| formula | symmetry | system | theory | remark | result |
|---|---|---|---|---|---|
| BeAg2SnTe3Se | P1 | - | MACE-MPA-0 (machine-learned potential) | - | volume 29 Å³/atom |
| Cr4Mg | I4/m | - | DFT (PBEsol) | without LO-TO splitting | highest zone-center phonon 388 cm-1 |
| antiperovskite Sr3PbO | Pm-3m | -2% biaxial strain in the (110) plane | r2SCAN meta-GGA | - | lowest optical phonon at the zone centre (negative if imaginary) 64.69 cm⁻¹ |
| RbBrF2 | R-3m | (0001) biaxial strain, ε = -0.75% | DFT (PBEsol) | - | volume 27 Å³/atom |